## gaseous MnCp(C2H4)(CO)2⁺, doublet, cation of: dicarbonyl(cyclopentadienyl)(ethylene)manganese
ωB97X-D3(BJ) results
widest C-Mn-Cp bond angle: 120 degrees
C2H4-Mn-Cp angle: 130 degrees

## alpha-Al2O3 in R-3c, Hf on Al's site next to a vacancy of Al, charge 0, spin 1, about C1 symmetry, nucleus: O with 3 Al at 1.87 to 1.93 Å, 3.26 Å from the atom with the most spin
r2SCAN on HSE06 geometries results
remark: in a test radical the isotropic part was over 25% off the all-electron value
isotropic ¹⁷O hyperfine constant A$_{iso}$: -46.0 MHz
uniaxial hyperfine constant b of the oxygen-17 nucleus (A∥ = a + 2b): -56.0 MHz